Simulation summary

triclinic Ti16Sn3MoO40 (space group P1, no. 1) | r2SCAN meta-GGA | density: 4.78 g/cm³ | energy above competing phases: 33 meV/atom | cohesive energy: 6.41 eV/atom